First-principles data

The band of the symmetric Mo-O stretch of O bonded to Hf and Mo (one mode per cell) at the reacting site after the step O-H* + O-MoO2Cl* → (O)2MoO2* + HCl (earlier: MoO2Cl2 binds at O-H and loses Cl as HCl) on hydroxylated monoclinic HfO$_2$($\bar{1}$11) with terminal and bridging OH densities of 2.3 and 2.3 nm⁻² respectively (lateral cell size 1.3 nm²) was studied in r2SCAN+rVV10 (remark: not checked against measurements; other bonds also changed, which the equation doesn't show; the product may have lower forms), where its infrared intensity (per cell, field normal to the surface) equals 140 km/mol.

Those unreacted O-H bonds that were held in place (2 per cell) around the step O-Ru(C5H5)* + HCOOH → O-Ru(O2CH)* + CpH (earlier: RuCp2 binds at O-H and loses Cp as CpH) on (101)-oriented alpha-cristobalite SiO$_2$ with 4.9 Q3 Si-OH surface sites per nm² (lateral cell size 1.6 nm²) was studied in finite-field PBEsol (remark: not checked against measurements; each bond is taken as a local mode), where its summed infrared intensity of their stretches (before the step, field normal to the surface) equals 9 km/mol.

Within HSE06 ΔSCF on r2SCAN+rVV10 geometries, a surface Si atom (bonded to H and 3 Si; 1.4 Å below the adsorbate-free surface's top heavy atom) beside intact adsorbed MoOCl4 on Si(100)-(2×1), with one H on each dimer atom (coverage 0.85 per nm²) (remark: its lab check passed, but had no case like this; partly dissociated, with a bond stretched by over 18%; at best metastable, as a reacted form is lower; a bond of the surface opens) is found to have a core-level Si 2p3/2 binding energy (from the vacuum level of the adsorbate-free surface, calibrated to one measured line) of 104.08 eV and a core-level Si 2p3/2 binding-energy shift (relative to the substrate's own line) of 0.17 eV.

the reaction SiH2Br2* → SiH2Br* + Br* on Mo(321) was studied in harmonic transition-state theory on r2SCAN+rVV10//rev-vdW-DF2 (remark: the same calculation in rev-vdW-DF2 missed its lab check on barriers; it probably has a faster way to split; the saddle is mainly another motion than the bond's breaking; further bonds break past the saddle), where its log10 of the forward rate constant in s⁻¹ (200 °C) equals 12.5, its log10 of the forward rate constant in s⁻¹ (300 °C) equals 12.5, its log10 of the forward rate constant in s⁻¹ (400 °C) equals 12.5, its log10 of the backward rate constant in s⁻¹ (300 °C, per site at unit coverages) equals -19.3 and its log10 of the reaction probability per collision from the gas (300 °C) equals 0.0.

Within r2SCAN meta-GGA, an O atom (bonded to 3 Ga; 3.84 Å from the defect) at interstitial H (charge +1; as a hydroxyl; nearest metals Ga at 2.4 Å, Ga at 2.4 Å, Ga at 2.6 Å, Ga at 2.7 Å and Ga at 3.4 Å) in am-Ga$_2$O$_3$ (remark: not checked against measurements; a learned potential made the glass; without the cell's charged background, about 0.2 eV higher per unit of positive charge; with the core hole its sign may differ) is found to have an initial-state O 1s binding-energy shift (relative to its element's mean in the defect-free film) of 0.05 eV and an initial-state O 1s binding-energy shift (relative to the same atom without the defect) of 0.03 eV.

Cd migration by the vacancy mechanism in ScAl (Pm-3m) (on Sc's site, paired with a vacancy of Sc) was studied in RPBE on r2SCAN geometries (remark: not checked against measurements), where its solute-vacancy binding energy (positive if they attract) equals 0.10 eV.

Within r2SCAN+rVV10//rev-vdW-DF2, adsorbed CH$_3$CH$_2$OH on Rh(111) with preadsorbed PF$_3$ at 3.0 per nm² (simulation cell of 1.01 nm² in the surface plane) (remark: the same calculation in rev-vdW-DF2 missed its lab check on clean surfaces; the slab's lower magnetic state isn't used) is found to have an adsorption energy (negative if bound) of -1.08 eV and a change in adsorption energy from the clean surface (positive if weaker) of -0.13 eV.

Within PBEsol on HSE06 geometries, the Hf$_\text{Al}$-Sc$_\text{Al}$ associate in wurtzite AlN (q = 0, S = 1/2, approximately C1 symmetry) is found to have a net spin on all the Al atoms of 0.19 electrons, a net spin on all the Hf atoms of 0.25 electrons, a net spin on all the N atoms of 0.28 electrons and a net spin on all the Sc atoms of 0.29 electrons.

A Ge atom (bonded to 4 O at 1.75 to 1.78 Å; 4.8 Å into the amorphous GeO2 from the interface) in a stack of GeO$_2$ film on the Ge(001) substrate was studied in HSE06 hybrid DFT (remark: one small model of the interface), where its intrinsic-atomic-orbital (IAO) charge of Ge (ground state) equals 1.65 e.

Within PBEsol on HSE06 geometries, the O$_\text{C}$-Si$_\text{C}$ associate in 4H-SiC (4H polytype, charge +1, spin 1/2, on the hexagonal site of C and the quasi-cubic site of C, about Cs symmetry, nucleus: C with 4 Si at 1.88 to 1.89 Å, 4.64 Å from the atom with the most spin) (remark: this charge is never the stable one) is found to have an isotropic ¹³C hyperfine coupling a of 16.4 MHz, an axial ¹³C hyperfine coupling b (A∥ = a + 2b) of 1.48 MHz and a net spin on the atom (in its Voronoi cell) of 0.017 electrons.

Within HSE06 hybrid DFT, Zn$_\text{La}$ in A-La$_2$O$_3$ (charge +2, spin 3/2, about C3v symmetry, nucleus: La with 7 O at 2.34 to 2.76 Å, 2.75 Å from the atom with the most spin, mean of 3 alike) (remark: a lower, rearranged state exists; the ground state is unsure; the isotropic part lacks core polarization) is found to have an isotropic ¹³⁹La hyperfine coupling a of -7.83 MHz and an axial ¹³⁹La hyperfine coupling b (A∥ = a + 2b) of 0.62 MHz.

The recoil ejection of Cu from the surface of initially adsorbate-free Cu(111) slab with F added at an areal density of 6.1 nm⁻² (out-of-plane outward kick to Cu, recoil energy 5.739 eV, surface bonds 9 Cu-Cu and 1 Cu-F, 1.44 Å below the highest atom, 0.66 nm² cell, T 0 K, one MD run) was studied in r2SCAN molecular dynamics (remark: may be off, as the trajectory didn't conserve energy well), where its greatest force pulling the Cu back equals 2.35 eV/Å, its rise of the Cu at the greatest force equals 0.75 Å, its angle of its flight from the normal (as the Cu comes clear) equals 7 degrees, its kinetic energy of its lateral motion (as the Cu comes clear) equals 0.01 eV, its kinetic energy of the slab (as the Cu comes clear) equals 0.30 eV and its largest displacement in the slab (as the Cu comes clear) equals 1.51 Å.

adsorbed cyclo[C(CH$_3$)(SiCl$_3$)CHCHCHCH] on ScSi(010) with Sc/Si termination (lattice axes ordered c < a < b) was studied in rev-vdW-DF2 (remark: some starts fell apart, so it may be short-lived), where its zero-point energy change on adsorption equals -0.07 eV, its net Bader charge on the adsorbate equals -1.33 e, its work function change on adsorption (one adsorbate per 1.6 nm²) equals 0.34 eV and its highest harmonic wavenumber of the adsorbate equals 3103 cm-1.

C on O's site with added H near the interface of amorphous Al2O3 on amorphous InGaZnO4 (0.1 Å into the amorphous InGaZnO4 from interface 2) was studied in HISS (remark: one site in one model; includes a wider rearrangement of the stack; an unsure charge correction; its depth differs with its charge; the defect moves or rebonds away from this site; not checked against measurements), where its binding energy (positive if bound) relative to a free H atom (charge +3 before and after) equals 3.73 eV.

An ordered monolayer of the carboxylic acid C12H24O3 (R-COOH → RCOO* + ½ H2, R = 11-hydroxyundecyl) on bare Ni(111) substrate (1-molecule cell, 3.85 molecules/nm²) was studied in optB88-vdW on rev-vdW-DF2 geometries (remark: not checked against measurements), where its reaction energy per molecule (from the uncoated surface and the gas, negative if favourable) equals -2.31 eV.

Within binary-encounter-Bethe (BEB) theory on G0W0 levels//ωB97X-D3(BJ), gaseous SnHBr (name: bromohydridotin) (remark: not checked against measurements) is found to have a total electron-impact ionization cross section at 70 eV of 9.48 Å², a total electron-impact ionization cross section at 100 eV of 8.58 Å², a total electron-impact ionization cross section at 200 eV of 6.14 Å², a total electron-impact ionization cross section at 500 eV of 3.33 Å² and a total electron-impact ionization cross section at 1000 eV of 1.95 Å².